Calculated properties

Compound & Symmetry & System & Theory & Remark & Result & measured \\
\hline
BiSbSTe2 & - & freestanding sheet & DFT (r2SCAN) & - & CBM depth below vacuum 4.3 eV & - \\
Heusler NbNi2Ga & #225 & (110) face, slab thickness = 6.3 Å & DFT (r2SCAN) & - & mean distance to the closest neighbouring atom 2.500 Å; z_max − z_min of the slab's atomic positions 4.216 Å; shortest interatomic distance d_min 2.468 Å & - \\
Ni2Ge3O8 & #12 & (100) face, slab thickness = 4.7 Å & DFT (LDA) & doubtful: it includes the strain energy of another functional's geometry & specific surface energy 0.7 J m-2 & - \\
Cd2SSe & #24 & - & hybrid DFT (HSE06) & - & calculated maximum bandgap in the neighbourhood of the Fermi energy 1.765 eV; calculated energy gap between occupied and unoccupied states 1.765 eV & - \\
Ca2Ir3PdGe4 & #115 & neutral interstitial O, 30-atom host supercell & hybrid DFT (HSE06) & - & density of states within about 0.4 eV of the Fermi energy 0.370 states/eV per atom & - \\
Cr2Ag2SbS6 & #12 & (010) face, slab thickness = 5.4 Å & TM & doubtful: it includes the strain energy of another functional's geometry & specific surface energy 0.7 J m-2 & - \\
ScZr3S & #221 & - & DFT (r2SCAN) & - & density of states within about 0.4 eV of the Fermi energy 0.825 states/eV per atom; shear modulus (VRH average) 60.04 GPa; aggregate Young's modulus Y (VRH) 151.8 GPa; stiffness matrix element C11 232.4 GPa; stiffness matrix element C12 44.84 GPa; stiffness matrix element C44 44.19 GPa & - \\
CoPd4Al5 & #123 & (101) face, slab thickness = 8.7 Å & hybrid DFT (HSE06) & - & density of states within about 0.2 eV of the Fermi energy 0.338 states/eV per atom; spin polarisation near the Fermi level -6.08 %; highest spin magnetic moment among all atomic sites 1.417 μ_B & - \\
In2GaN3 & #9 & - & RS-DDH & - & calculated maximum bandgap in the neighbourhood of the Fermi energy 1.248 eV; calculated energy gap between occupied and unoccupied states 1.248 eV & - \\
Cr4N & #43 & (110) face, slab thickness = 9.4 Å & DFT (PBEsol) & - & E_vac − EF 4.0 eV & - \\
In3Al2P4As & C2 & (100) surface, 18.2 Å film & hybrid DFT (HSE06) & - & E_vac − E_VBM 4.9 eV & - \\
Sr4Ta3NbO14 & #38 & - & DFT (PBEsol) & doubtful: the cell and its end members may not have kept one structure & alloy formation enthalpy from the Cmcm parent compounds Sr2Ta2O7 and Sr2Nb2O7 -0.776 meV per atom & - \\
CdZn4O5 & #82 & (100) face, slab thickness = 3.7 Å & optPBE-vdW & - & CBM depth below vacuum 5.1 eV & - \\
body-centered cubic vanadium & - & (11-20) face, slab thickness = 10.7 Å & rev-vdW-DF2 & doubtful: it includes the strain energy of another functional's geometry & specific surface energy 2.6 J m-2 & V (bcc, Im-3m): mean surface energy 2.5 J/m² \\
Sr3Cr2O8 & #5 & neutral vacant Sr site (8-fold site), 26-atom host supercell & N12 & - & net spin magnetic moment per cell 2 μ_B; highest spin magnetic moment among all atomic sites 0.821 μ_B & - \\
V3W3Mo2 & Immm & (010) surface, 6.5 Å film & DFT (r2SCAN) & - & density of states within about 0.2 eV of the Fermi energy 1.038 states/eV per atom & - \\